Formula, Symmetry, System, Theory, Remark, Result
MgIn2O4, Imma, "Pb substituting for In (6-fold site), 1 in 8", r²SCAN, -, ΔE_sub 2.97 eV
GaAl₄N₃As₂, #1, -, r²SCAN, doubtful, harmonic mean of the directional hole effective masses 1.478 m0
CoZrGe, #62, "(100) slab, 13.0 Å film", r2SCAN+rVV10, -, specific surface energy 2.46 J m⁻²
Ni₅Co₃, #10, -, SevenNet-l3i5 (machine-learned potential), -, bulk modulus K 215 GPa